Within PBEsol with a finer k-mesh on r²SCAN+rVV10 geometries, a short-circuited MIM structure (insulator: wurtzite AlN(0001), electrodes: TiN(110)) (8 cation monolayers, single-domain state, abrupt contacts to rs-TiN strained onto the film) (remark: the same calculation in r2SCAN+rVV10 missed its lab check; the electrode is strained by up to 6.0%; includes any change in the interface's bonding) is found to have a change in the electron barrier on polarization switching (pointing away from the electrode minus toward it) of 1.39 eV. Within RPBE-D3//r²SCAN+rVV10, ZrCp(NMe2)3 adsorbed on Si(100)-(2×1), with one OH and one H on each dimer, and every OH on the same side of the row (coverage 0.85 per nm², reacted: ZrC11H24N3 (with H from the surface, on O)) (remark: not checked against measurements; other products may be lower) is found to have a reactive adsorption energy from the gas (negative if exothermic) of -2.23 eV. A surface Ru atom (bonded to H, 6 Al and 4 Ru, and to C of the adsorbate; 0.1 Å above the adsorbate-free surface's top heavy atom) beside intact adsorbed C2H4 on bare RuAl(110) (coverage 1.00 per nm²) was studied in r²SCAN+rVV10, where its bond length Ru-H equals 1.96 Å, its shortest bond length Ru-Al equals 2.55 Å, its longest bond length Ru-Al equals 2.64 Å, its shortest bond length Ru-Ru equals 2.88 Å, its longest bond length Ru-Ru equals 3.04 Å and its bond length Ru-C (to the adsorbate) equals 2.39 Å. Within r²SCAN+rVV10//rev-vdW-DF2, the reaction SiH4* → SiH3* + H* on Ir(111) precovered with 7.8 Si per nm² (1.03 nm² cell) (remark: not checked against measurements) is found to have a reaction energy (each species adsorbed separately) of -1.31 eV. Within LDA, O-deficient, Y-doped monoclinic HfO2 (P21/c), 6.25% of cation sites holding Y and 1.56% of O sites empty for charge neutrality (in-plane cell vectors of the polar phase's (001) plane scaled by -3% biaxial strain, own orientation of lowest energy, one special quasi-random Hf30Y2O63 cell) (remark: not checked against measurements) is found to have a shortest edge of the pseudocubic cell of 4.843 Å, a middle edge of the pseudocubic cell of 5.038 Å and a longest edge of the pseudocubic cell of 5.352 Å. An O atom (bonded to 1 Ga and 2 Zn; 3.04 Å from the defect) at interstitial H (charge +1; as a hydroxyl; nearest metals Zn at 2.5 Å, Zn at 2.5 Å, In at 2.7 Å, Ga at 2.9 Å and Zn at 3.0 Å) in amorphous 1:3:6 indium-gallium-zinc oxide was studied in r2SCAN (remark: not checked against measurements; a learned potential made the glass; the structure isn't a minimum in HSE06; without the cell's charged background, about 0.2 eV higher per unit of positive charge; with the core hole its sign may differ), where its initial-state O 1s binding-energy shift (relative to its element's mean in the defect-free film) equals -0.03 eV and its initial-state O 1s binding-energy shift (relative to the same atom without the defect) equals 0.13 eV. Within RPBE on r²SCAN geometries, dissolved Al in VN (P-6m2) (rich limits set by the pure elements or spontaneous vacancies, ignoring other compounds) (remark: not checked against measurements; a structure wasn't relaxed in its final electronic state) is found to have an equilibrium activation energy of diffusion as an interstitial, from its most stable site (V-rich) of 8.19 eV and an equilibrium activation energy of diffusion as an interstitial, from its most stable site (N-rich) of 10.14 eV. Within r²SCAN with HSE06 band edges + a hydrogenic model with r²SCAN's band mass, a Cu interstitial (Cu_i) in zeta-Nb2O5 (remark: a lower state may be missing; less sure for a partly filled d or f shell; the host's gap is unsure) is found to have a transition level above valence band (+1/0) of 4.04 eV and a transition level below conduction band (+1/0) of 0.02 eV. 4H-SiC(0001), with one H on each top Si atom, after adsorbing 6.1 HF per nm² (0.98 nm^2 surface supercell) was studied in HSE06//r²SCAN+rVV10 (remark: a rebuilt layer, which a real surface needn't reach; on the hexagonally stacked one of this polytype's two terraces; r2SCAN+rVV10 missed its lab check on level shifts), where its highest occupied level of the slab's upper half (relative to vacuum) equals -7.71 eV and its lowest unoccupied level of the slab's upper half (relative to vacuum) equals -3.89 eV. Within transition-state theory on optB88-vdW//r²SCAN+rVV10, dicarbonyl(methylcyclopentadienyl)(nitrosyl)molybdenum adsorbed on a-Al2O3 with an OH site density of 7.2 sites/nm² (supercell area 1.11 nm², p_gas = 10 Pa) (remark: not checked against measurements; one patch of a glass that a learned potential made; the slab has a lower form) is found to have a log10 of the equilibrium fractional coverage by the intact molecule, ignoring reactions (250 °C) of -3.6. Within ωB97M-V without VV10//ωB97X-D3(BJ), gaseous Ir(O2CH)2 (name: bis(formato)iridium) (remark: not checked against measurements) is found to have a mean static electronic polarizability of 10.3 Å³. H at the coincidence interface of Ir(111) with β-Si3N4(0001) (most stable interstitial site, one solute atom per 1.60 nm², matched at 25:3 surface cells, rotated by 30°, Si3N4 strained by 3.2% and 3.2%) was studied in r2SCAN (remark: not checked against measurements; an idealized interface, with no sites tried inside the Si3N4), where its segregation energy from an interstitial site in bulk Ir (negative if bound) equals -1.48 eV. Within rev-vdW-DF2, the (001) orthorhombic PtSi surface (Pnma, No. 62) (outer planes as cut: Pt/Si/Si/Pt at depths of 0.0/0.7/1.7/2.3 Å, axes: 5.7 × 3.6 × 6.0 Å) (remark: not checked against measurements) is found to have a work function of 5.00 eV. As measured, PtSi (Pnma) has a work function of 5.4 eV (300 K). Within transition-state theory on r²SCAN+rVV10, the reaction [C2H3O2]* + HfCp(NMe2)3 → NMe2* + [C2H3O2]Hf(C5H5)(NMe2)2* (HfCp(NMe2)3 = (cyclopentadienyl)tris(dimethylamido)hafnium) at a full inhibitor layer of acetic acid (bound by AcOH → C2H3O2* + ½ H2; 7.4 per nm²) on bare (110) face of tungsten (supercell area 1.48 nm², p_gas = 10 Pa) (remark: not checked against measurements; from a constrained structure, not a true saddle; with estimated vibrations) is found to have a log10 of the prefactor of the reaction from the adsorbed state in s⁻¹ (250 °C) of 8.2 and a log10 of the rate constant of the reaction from the adsorbed state in s⁻¹ (250 °C) of -71.4. Within HSE06 on r²SCAN geometries, interstitially incorporated Mo in amorphous Nb2O5 (net charge +3, Fermi energy at midgap, cell average over ground-state sites) (remark: not checked against measurements; a learned potential made the glass) is found to have a solution energy (against a free Mo atom) of -8.40 eV. the aqueous cleavage of the Si-O bond of SiF3-OAs(OH)2 (a cluster model of arsenic-doped oxide) by HF with H3O⁺ (3 further explicit waters, etchant at 1 mol/L, its parts already together, associative path) was studied in PBE0-D3(BJ)/SMD//B3LYP-D4 (remark: this method missed its lab check), where its Gibbs energy barrier at 25 °C (largest rise from the reactants or any minimum reached first) equals 33.3 kJ/mol and its log10 of the Eyring rate per bond in s⁻¹ (25 °C, 1 mol/L of preassociated etchant) equals 7.0. Within r2SCAN, a Ge dopant on a La site next to a vacancy on the O sublattice (Ge_La–V_O) in hexagonal La2O3 (charge-state-specific ground-state geometry) (remark: not checked against measurements) is found to have a lowest principal value of the elastic dipole (positive if it expands the crystal) (charge +1, Fermi level at the valence band top) of -8.5 eV, a middle principal value of the elastic dipole (positive if it expands the crystal) (charge +1, Fermi level at the valence band top) of -7.2 eV and a highest principal value of the elastic dipole (positive if it expands the crystal) (charge +1, Fermi level at the valence band top) of 5.0 eV. Within PBEsol + non-self-consistent spin-orbit coupling on rescaled r²SCAN geometries, a free-standing (0001) nanofilm (thickness 3.02 nm) of hexagonal Os (P6_3/mmc, No. 194) (at 300 K, for charge transport in the [1-100] direction in a slab of 14 atomic planes) (remark: not checked against measurements) is found to have a ballistic conductance per width of 45.6 G₀/nm, a ballistic conductance per cross-sectional area of 1.17 ×10¹⁵ S/m², a ratio to the bulk's ballistic conductance per area of 1.07 and a ratio to the bulk's conductivity (at the same constant relaxation time) of 0.973. Within LAK on r²SCAN geometries, a Zn atom (bonded to 4 O; 3.98 Å from the defect) at an O vacancy holding one H (charge +1; as H on metal; the missing O was bonded to 2 In and 1 Zn; nearest metals In at 2.0 Å, Zn at 2.1 Å, In at 2.2 Å, In at 3.1 Å and Zn at 3.7 Å) in indium zinc oxide (amorphous, 1 In per 1 Zn) (remark: such values missed their lab check; a learned potential made the glass) is found to have a quadrupole coupling C_Q of ⁶⁷Zn of 10.9 MHz. Within r²SCAN with HSE06 band edges + a polaron self-interaction correction, an Y dopant on a Zr site (Y_Zr) in triclinic ZrHfO4 (P-1, No. 2) (alloy with ordered site occupancies) (remark: a charge may not be stable; this method missed its lab check on levels) is found to have a zero phonon line (electron capture at charge 0) of 4.59 eV, a relaxation energy (electron capture at charge 0) of 1.07 eV, a mean phonon energy (electron capture at charge 0) of 50 meV, a lower bound on the Huang Rhys factor (electron capture at charge 0) of 21.5, a classical barrier to nonradiative capture (electron capture at charge 0) of 2.89 eV and an emission width at 300 K (electron capture at charge 0) of 0.63 eV. Within B2GP-PLYP-D3(BJ)//ωB97X-D3(BJ), the gas-phase dissociative electron attachment e⁻ + BH3(OH2) → BH2(OH2) + H⁻ (remark: not checked against measurements) is found to have a thermochemical threshold energy at 0 K of 3.80 eV. Within r2SCAN, Li on Ga's site in β-Ga2O3 (C2/m) (on the 4i site with 4 O neighbours at a mean 1.85 Å) (remark: the spin is unsure; this charge state isn't settled) is found to have a local moment on the Li atom (charge 0, in its PAW sphere) of -0.01 μB. oxygen vacancy in amorphous indium–gallium–zinc oxide (In:Ga:Zn atomic ratio 4:1:1) (N = 174 atoms, sample 6) was studied in HSE06 (relaxed in HSE06) + transition-state theory with r²SCAN prefactors (remark: a learned potential made the glass; not checked against measurements; the highest saddle's energy is only estimated), where its log10 of the defect's diffusivity in cm²/s (at 200 °C, Fermi level at the conduction band minimum, with trapping at charge 0) equals -11.2, its log10 of the defect's diffusivity in cm²/s (at 300 °C, Fermi level at the conduction band minimum, with trapping at charge 0) equals -9.5 and its log10 of the defect's diffusivity in cm²/s (at 400 °C, Fermi level at the conduction band minimum, with trapping at charge 0) equals -8.4. the gas-phase dissociative ionization e⁻ + Mo(O)Me → MoO⁺ + CH3 + 2 e⁻ was studied in CCSD(T)//ωB97X-D3(BJ) (remark: not checked against measurements; some of this molecule's thresholds have a large triples correction; a ground state's spin is unsure), where its thermochemical threshold energy at 0 K equals 10.27 eV. Within transition-state theory on r²SCAN+rVV10, the reaction Al-O + H2O → Al-OH + H-O of one molecule with one Al-O bond in a-MgAl2O4 (attack on the Al of an AlO4 unit at one 1.83 Å bond chosen for a low saddle point, leaving O shared by 3 Al at 112° and 131° to that bond) (remark: not checked against measurements; a learned potential made the glass; other bonds change too; may be several orders of magnitude too high; the search is unsure in glasses with a metal; includes a lasting rearrangement of the glass; no tunnelling or back reaction) is found to have a log10 of the rate per bond in s⁻¹ (in equilibrium with the gas at 1 bar, 25 °C) of 6.0. a single Mo adatom on α-cristobalite SiO2(101) with 4.9 Cl per nm² (no reaction with the surface) was studied in rev-vdW-DF2 (remark: the same calculation in r2SCAN+rVV10 missed its lab check; rests on an intact structure that is metastable against reacting with the surface), where its binding energy against the free atom (positive if bound) equals 0.24 eV. gaseous Si(NH2)4 (name: tetraaminosilane) was studied in ωB97X-D3(BJ), where its Si-N distance (center to ligand) equals 1.720 Å, its smallest N-Si-N angle equals 103 degrees and its largest N-Si-N angle equals 124 degrees. the initial complex formed between RhCl(CO) and SiH2Cl2 in the gas phase before the oxidative-addition step that yields RhH(SiHCl2)Cl(CO) (S = 1) was studied in r²SCAN-D4//ωB97X-D3(BJ) (remark: not checked against measurements), where its enthalpy at 298 K relative to the separated reactants equals -47.1 kJ/mol. the Al adatom on ScAl(111) (CsCl-type, Sc-terminated) (most stable bulk-truncated termination) was studied in RPBE (remark: the same calculation in r2SCAN missed its lab check on pure metals' adatoms; this ideal face wouldn't be stable in equilibrium), where its migration barrier equals 0.86 eV. The 98 O atoms in amorphous 3:1:1 indium-gallium-zinc oxide (non-defective cell, melt-quench realization 2) was studied in r²SCAN with semicore states (remark: such values missed their lab check; a learned potential made the glass), where its mean size of the quadrupole coupling C_Q of ¹⁷O (over all) equals 3.06 MHz, its mean size of the quadrupole coupling C_Q of ¹⁷O (over the 32 bonded to 3 metals) equals 4.41 MHz and its mean size of the quadrupole coupling C_Q of ¹⁷O (over the 66 bonded to 4 metals) equals 2.41 MHz. Within rev-vdW-DF2//r²SCAN+rVV10, the removal of one surface atom as RuO4(g) on clean Ru(10-10) surface after uptake of 8.7 O atoms/nm² (0.92 nm^2 surface supercell) (remark: not checked against measurements; an upper bound; r2SCAN+rVV10's magnetism here may be an artefact) is found to have a removal energy (at the easiest site found, with any ligands taken from the surface) of 8.58 eV. A Ta dopant on a Co site (Ta_Co) in B20 CoSi (P2_13, No. 198) was studied in r2SCAN (remark: not checked against measurements), where its lowest principal value of the elastic dipole (positive if it expands the crystal) equals 20.6 eV, its middle principal value of the elastic dipole (positive if it expands the crystal) equals 20.6 eV and its highest principal value of the elastic dipole (positive if it expands the crystal) equals 26.3 eV.